DFT results

Q: What does DFT (PBEsol) give for USiS (100) (space group P4/nmm, No. 129) (3.7 Å film)?
A: The work function is 4.53 eV.

Task: estimate the DFT (PBEsol) result for MgCdZn4O6 (100) (space group C2/m, No. 12) (13.0 Å film).
Answer: ionization potential 5.50 eV

Q: What does HSE06 hybrid DFT give for Ag7Al (100) (space group I4/mmm, No. 139) (8.1 Å film)?
A: The work function is 4.30 eV.

Q: What does HSE06 hybrid DFT give for a neutral Ni-on-Ag antisite in Ni4AgAl5 (space group P4/mmm) (40-atom cell)?
A: The density of states within about 0.4 eV of the Fermi level is 0.259 states/eV per atom.